First-principles data

tetragonal MgPt2Ga (space group #139)
functional: PET-OMat-S (machine-learned potential)
elastic constant C44: 65.36 GPa
Poisson's ratio (Hill average): 0.335
longitudinal speed of sound in a polycrystal: 4.127 km/s
transverse speed of sound in a polycrystal: 2.054 km/s
elastic Debye temperature: 275.9 K

tetragonal Ti2Pt3 (space group #139)
functional: PET-OMat-S (machine-learned potential)
elastic constant C44: 80.54 GPa
Poisson's ratio (Hill average): 0.341
longitudinal speed of sound in a polycrystal: 4.333 km/s
transverse speed of sound in a polycrystal: 2.127 km/s
elastic Debye temperature: 285.0 K